Simulation summary

Calculations on the complex formed by a F dopant on an O site and an Y dopant on an Al site in corundum (alumina) (charge 0, spin 1/2, about C1 symmetry, nucleus: Y with 6 O at 2.08 to 2.97 Å and 1 F at 2.12 Å, part of the defect and with the most spin) with DFT-HSE06 (remark: hardly checked against measurements for such a metal; this charge is never the stable one; the orbital term is left out, and may be large; the isotropic part lacks core polarization) yield a principal ⁸⁹Y hyperfine value (smallest in size) of -41.2 MHz, a principal ⁸⁹Y hyperfine value (middle in size) of -48.7 MHz and a principal ⁸⁹Y hyperfine value (largest in size) of -64.3 MHz. Calculations on the reaction SiF2CH3* → CH3* + SiF2* on Mo/Si-terminated tetragonal MoSi2(110) with RPBE//rev-vdW-DF2 (remark: not checked against measurements) yield a reaction energy (each species adsorbed separately) of 0.68 eV. Calculations on a single niobium atom substituted into the ruthenium lattice 0.7 Å beneath the (10-10) face with rev-vdW-DF2 yield a height of Nb above the clean surface's top atoms of -0.62 Å, a displacement of Nb from the lattice site of 0.06 Å, a distance from Nb to the nearest Ru of 2.67 Å, a Bader charge of Nb of 1.11 e and a largest displacement of a host atom of 0.09 Å. With DFT-HSE06, we obtain for a F dopant on an As site in cubic gallium arsenide (net magnetization 0 μB (q = +2), 1 μB (q = +1)) (remark: one charge is never the lowest (negative U); such values missed their lab check) an emission width at 0 K (electron capture at charge +2) of 0.10 eV. With DFT-r2SCAN, we obtain for an excess Ir atom dissolved in methylated organosilicate (SiCOH), one –CH3 per Si (for q = +2, averaged over cells with only the lowest-energy site of each counted) (remark: this method missed its lab check; the glass is a bond-switching model) a distance from Ir to its nearest atom of 2.03 Å. Calculations on interstitial F (F(i)) diffusion in hexagonal niobium nitride [P-6m2] (along the slowest direction, in the (001) plane) with RPBE + harmonic transition-state theory on rescaled r2SCAN geometries and vibrations (remark: not checked against measurements) yield a log10 of the diffusivity in m²/s (100 °C) of -58.0, a log10 of the diffusivity in m²/s (400 °C) of -34.7, a log10 of the diffusivity in m²/s (800 °C) of -23.9, an activation energy of diffusion (Arrhenius slope at 400 °C) of 3.88 eV and a log10 of the diffusion prefactor D0 in m²/s (400 °C) of -5.7. Calculations on SiHCl3* → SiHCl2* + Cl* on NiSi2(111), Si-terminated, 7.8 CO nm⁻² precoverage (cell cross-section 1.15 nm^2) with RPBE//rev-vdW-DF2 (remark: the surface itself rearranges; the layer rearranges into a lower form than its reference; the layer has a lower arrangement that the search missed; counts from the reactant's rearranged layer; the top may be too high, as its layer is in a higher form than the reactant's; the layer is metastable; the barrier may be too low, as DFT didn't follow the whole path; the reactant is unbound in this method, so this means little) yield an activation barrier from the adsorbed reactant of 1.01 eV. Calculations on an As dopant on an O site in monoclinic zirconia (O_3c site, defect charge +5, As relaxed to an interstitial-like position next to the vacated site, without scattering by free carriers, averaged over x, y and z) with HSE06 (partly with r2SCAN force constants) + T-matrix and Boltzmann transport (remark: the same calculation in r2SCAN missed its lab check on dopants that give free carriers; the defect's scattering is probably a little low; the host's anharmonic force constants fit less well than usual) yield a lattice thermal conductivity at 300 K (1e17 defects/cm³) of 10.6 W/(m K), a lattice thermal conductivity at 300 K (1e18 defects/cm³) of 10.5 W/(m K), a lattice thermal conductivity at 300 K (1e19 defects/cm³) of 9.96 W/(m K), a lattice thermal conductivity at 300 K (1e20 defects/cm³) of 7.19 W/(m K) and a lattice thermal conductivity at 300 K (1e21 defects/cm³) of 3.38 W/(m K). With r2SCAN+rVV10, we obtain for the reaction Si-O + H2 → Si-H + H-O of one molecule with one Si-O bond in B-doped silica glass with B/Si = 4/15 (simulated as Si30B8O72) (lowest-lying among such bonds considered) (remark: this method missed its lab check on reaction energies; the glass is a bond-switching model) a reaction energy (from the free gas and the empty glass, negative if favourable) of 0.51 eV. Calculations on the complex formed by a Ge dopant on a Ga site and a Li dopant on a Ga site in wurtzite gallium nitride [P63mc] (charge +1, spin 1, about C1 symmetry, nucleus: Ga with 4 N at 1.93 to 1.95 Å, 3.88 Å from the atom with the most spin) with DFT-HSE06 (remark: the isotropic part lacks core polarization) yield a principal ⁶⁹Ga hyperfine value (smallest in size) of -52.3 MHz, a principal ⁶⁹Ga hyperfine value (middle in size) of -55.1 MHz and a principal ⁶⁹Ga hyperfine value (largest in size) of -56.1 MHz. With DFT-r2SCAN, we obtain for cleavage fracture along a (111) sheet of O_i defects in cubic rhodium [Fm-3m] (O in the uncleaved crystal, O areal density 4.0 nm⁻², i.e. 1 per 4 primitive 2D cells, uncharged cell, interlayer spacing 2.19 Å at the cut) (remark: r2SCAN probably overstates the clean faces' magnetism) a Bader charge of O of -0.87 e, a shortest O-Rh distance of 1.893 Å and an expansion normal to the sheet of 0.37 Å. With HSE06 + one-dimensional multiphonon theory, we obtain for a vanadium dopant on a Zn site in wurtzite zinc oxide [P63mc] (net magnetization 0 μB (q = +3), 1 μB (q = +2)) (remark: other routes probably dominate; the repulsion is overstated; such values missed their lab check badly, and real capture can be far faster) a direct multiphonon capture cross-section at 300 K (hole capture at charge +2) of 1.1e-24 cm², a direct multiphonon capture cross-section at 450 K (hole capture at charge +2) of 6.7e-24 cm² and a direct multiphonon capture coefficient at 300 K (hole capture at charge +2) of 9.8e-18 cm³/s. With r2SCAN ΔSCF, we obtain for the complex formed by an As dopant on a Si site and a Cl dopant on a C site in 4H-silicon carbide (4H polytype, charge 0, on the Si site with 4 C at 1.89 to 1.90 Å and the C site with 4 Si at 1.88 to 1.90 Å, atom: Si with 3 C at 1.85 Å and 3 Si at 2.48 to 2.50 Å, 2.6 Å from the defect) (remark: such values missed their lab check; the frozen core may make Si's shifts 10 to 20% too large) a core-level Si 2p binding-energy shift (relative to the same site in the perfect crystal) of -1.12 eV, a core-level Si 2p binding-energy shift (relative to the mean over Si's sites in the perfect crystal) of -1.14 eV, an initial-state part of the Si 2p shift (relative to the same site in the perfect crystal) of -0.61 eV and a final-state (screening) part of the Si 2p shift (relative to the same site in the perfect crystal) of -0.51 eV. Calculations on AlClI3/Ni2Al3(10-11) (Al-terminated) with rev-vdW-DF2 (remark: an adsorbate has partly split; some starts fell apart, so it may be short-lived) yield a net Bader charge on the adsorbate of -2.03 e, a work function change on adsorption (one adsorbate per 1.21 nm²) of 0.60 eV and a highest harmonic wavenumber of the adsorbate of 315 cm-1. With DFT-r2SCAN, we obtain for a Zn atom (bonded to 4 O; 3.87 Å from the defect) at interstitial H (charge -1; as a hydroxyl; nearest metals Ga at 2.4 Å, Zn at 2.7 Å, Ga at 2.8 Å, Ga at 3.0 Å and Ga at 3.0 Å) in amorphous gallium zinc oxide with an atomic Ga:Zn ratio of 2:1 (remark: such values missed their lab check; a learned potential made the glass; metals trap two of the electrons) a quadrupole coupling C_Q of ⁶⁷Zn of 21.5 MHz and a field-gradient asymmetry η of 0.24. Calculations on cleavage through a sheet of Si on Ir sites in the (111) plane of Ir [Fm-3m] (3.91 Si per nm² or 1 per 4 primitive cells of the plane, neutral cell, cut between atomic planes 2.22 Å apart) with DFT-r2SCAN (remark: this method missed its lab check) yield a change in the relaxed work of separation per Si atom (its segregation energy from the crystal to the new surface, negative if it embrittles) of -0.66 eV and a relative change in the relaxed work of separation (from the pure crystal's) of -8.1 %. Calculations on an O atom (of a hydroxyl; neighbours In at 2.17 Å (which has 6 O), In at 2.18 Å (6 O); H at 0.979 Å; 0.98 Å from the defect) at interstitial H (charge -1; as a hydroxyl; nearest metals Ga at 2.6 Å, Ga at 2.7 Å, In at 2.7 Å, In at 2.8 Å and In at 3.2 Å) in amorphous indium gallium zinc oxide with an atomic ratio of In:Ga:Zn = 3:1:1 with DFT-r2SCAN (remark: such values missed their lab check; a learned potential made the glass; metals trap two of the electrons, and in HSE06 such forms are almost never as stable as charge +1) yield a quadrupole coupling C_Q of ¹⁷O of -5.38 MHz and a field-gradient asymmetry η of 0.29. Calculations on one Ne atom in HfAl2O5 in non-crystalline form (at one cell's bottleneck, in a ring of 2 Al, 2 Hf and 4 O atoms, centred 1.65 Å from the nearest atom of the undisturbed glass, closest contact Ne to Al 2.15 Å, at the transition state) with r2SCAN+rVV10 (remark: a learned potential made the glass) yield a harmonic wavenumber of the guest with the glass held still (highest mode) of 460 cm-1 and a harmonic wavenumber of the guest with the glass held still (2nd highest mode) of 350 cm-1. Calculations on the reaction SiH2I2* → SiH2I* + I* on Ru/Si-terminated CsCl-type RuSi(110) precovered with 14.4 Si per nm² (0.97 nm² cell) with rev-vdW-DF2 (remark: this method missed its lab check on clean surfaces' barriers; it binds differently on the clean surface; the clean surface's value is doubtful) yield an energy of the transition state less that on the clean surface, both relative to the gas of 1.83 eV. With DFT-r2SCAN, we obtain for the 13 O atoms (those within 4 Å of the defect) at an O vacancy holding one H (charge +1; as H on metal; the missing O was bonded to 2 In and 1 Ga; nearest metals Ga at 1.9 Å, In at 2.1 Å, In at 2.7 Å, In at 3.3 Å and In at 3.5 Å) in amorphous indium gallium oxide with an atomic In:Ga ratio of 2:1 (remark: not checked against measurements; a learned potential made the glass; without the cell's charged background, about 0.2 eV higher per unit of positive charge) a mean initial-state O 1s binding-energy shift (relative to the same atoms without the defect) of 0.15 eV. Calculations on the etch step (*NH)(*O)2SiF + HF(g) + NH3(g) → (*NH)(*O)SiF2 + *OH + NH3(g) (HF breaking the Si-O back bond, with NH3 as the proton's relay; NH in place of one of the site's O neighbours) on single-silanol-terminated (101) surface of α-cristobalite SiO2 with a hydroxyl density of 4.9 nm⁻² (supercell cross-section 1.63 nm²) with r2SCAN+rVV10 (remark: a proton is already shared or passed in the adsorbed state; the saddle may be that of another motion) yield a zero-point correction to the activation barrier (from the adsorbed state) of -0.03 eV. Calculations on an ordered monolayer of the phosphonic acid C8H19O3P (R-PO(OH)2 → RPO3* + H2, R = octyl) on clean nickel (111) surface (3.85 molecules per square nanometre, with 1 in the computational cell) with BEEF-vdW on rev-vdW-DF2 geometries (remark: this kind of calculation missed its lab check; such changes were mostly too negative) yield a change in work function on coating of -0.46 eV. Calculations on a Zn atom (bonded to 4 O; 3.86 Å from the defect) at interstitial H (charge -1; as H on metal; nearest metals Zn at 1.6 Å, Zn at 1.8 Å, Ga at 2.5 Å, Zn at 3.1 Å and Zn at 3.3 Å) in amorphous indium gallium zinc oxide with an atomic ratio of In:Ga:Zn = 1:3:6 with LAK on r2SCAN geometries (remark: such values missed their lab check; a learned potential made the glass; usually not the lowest form at this charge) yield a quadrupole coupling C_Q of ⁶⁷Zn of -17.7 MHz. With DFT-r2SCAN, we obtain for diffusion of the interstitial O along the coincidence interface of tetragonal WSi2(110) with Ti-terminated TiN(111) (commensurate 4:9 interface supercell, rotated 0.2°, TiN strained 1.2%/0.4%) (remark: this method missed its lab check; an idealized interface) a migration barrier (along [-111]) of 1.77 eV, a migration barrier (in the plane, perpendicular to [-111]) of 1.77 eV, a migration barrier in the easiest direction minus the bulk's of 0.82 eV and a migration barrier in the easiest direction minus the bulk's, plus the segregation energy of -3.21 eV. With G0W0@ωB97X-D3(BJ)//ωB97X-D3(BJ), we obtain for gaseous CoF(iPr-amd) (name: (N,N'-diisopropylacetamidinato)fluorocobalt) (remark: not checked against measurements) a binding energy of occupied level 31 (counted from the highest, with levels of like energy grouped) of 14.3 eV, a binding energy of occupied level 32 (counted from the highest, with levels of like energy grouped) of 14.4 eV, a binding energy of occupied level 33 (counted from the highest, with levels of like energy grouped) of 14.4 eV, a binding energy of occupied level 34 (counted from the highest, with levels of like energy grouped) of 14.5 eV, a binding energy of occupied level 35 (counted from the highest, with levels of like energy grouped) of 15.0 eV and a binding energy of occupied level 36 (counted from the highest, with levels of like energy grouped) of 15.0 eV. Calculations on a Cu dopant on a La site in hexagonal lanthanum oxide (charge +1, spin 1/2, about C1 symmetry, nucleus: O with 4 La at 2.37 to 2.45 Å, 2.92 Å from the atom with the most spin) with DFT-HSE06 (remark: a lower, rearranged state exists) yield a net p spin on the atom (in its PAW sphere) of 0.025 electrons. With r2SCAN+rVV10, we obtain for polar Pca2₁ HfO2 containing Y on 12.5% of cation sites together with compensating O-site vacancies on 3.12% of O sites ((111) film with ε_xx = ε_yy = -2% in the film plane, one quasirandom Hf28Y4O62 supercell, monodomain, index 1 for the long axis, index 3 for the polarization direction relative to fluorite) (remark: not checked against measurements) an elastic constant C44 of 83 GPa, an elastic constant C55 of 77 GPa and an elastic constant C66 of 111 GPa. With r2SCAN+rVV10, we obtain for a 3-atom Pd cluster adsorbed on H-passivated Si(100)-2×1, one H bonded to every dimer atom (lowest-energy isomer located, incl. any surface reaction) (remark: this method missed its lab check; an atom lies within the surface; it reacts with the surface, and a lower structure may well be missing) a binding energy per atom against isolated adatoms (positive if bound) of 0.02 eV and a binding energy per atom against free atoms (positive if bound) of 4.09 eV. Calculations on H3PO4-facilitated water attack on cluster-modeled SiO2 (Si(OSiH3)(OH)2-OH) with Si-O bond rupture in an aqueous medium (3 extra explicit H2O, [etchant] = 1 M, associative alternative to the lowest pathway found) with ωB97M-V/C-PCM//B3LYP-D4 (remark: this method missed its lab check; the vibrations don't confirm a saddle) yield a Gibbs energy barrier at 25 °C (largest rise from the reactants or any minimum reached first) of 88.8 kJ/mol. Calculations on an extra B atom in amorphous Ta75Si25 (relaxed from the largest voids, mean over sites) with PBEsol on r2SCAN geometries (remark: the same calculation in r2SCAN missed its lab check; a learned potential made the glass; single hops understate the barrier to diffusion) yield a barrier of the easiest single hop of 1.39 eV and a solution energy at the easiest hop's saddle (against bulk B) of 0.65 eV. Calculations on dissociation of adsorbed CH3N(CH3)CH2CH into CH3N(CH3)CHCH* and H* on Al-terminated NiAl(100) with rev-vdW-DF2 (remark: this method missed its lab check) yield an activation barrier from the adsorbed reactant of 0.88 eV. With HSE06 ΔSCF on r2SCAN geometries, we obtain for a Zn atom (neighbours O at 1.89, 1.95, 1.96 and 1.96 Å; nearest metal In at 2.91 Å) in amorphous indium gallium zinc oxide with an atomic ratio of In:Ga:Zn = 10:1:1 (defect-free quenched configuration #6) (remark: not checked against measurements; a learned potential made the glass) a core-level Zn 2p binding-energy shift (relative to its element's mean in the defect-free film) of -0.57 eV.